Computed values

Calculations on an adatom of Ca on free-standing monolayer 2H-WS2 with HSE06 (remark: a carrier spreads over the cell; such sites, shapes and spins missed their lab check) yield a nearest-neighbour Ca–S distance in charge state 0 of 2.81 Å, a z(Ca) − z(outer atomic plane), charge state q = 0 of 2.11 Å and a Bader net charge on calcium in charge state 0 of 1.04 e.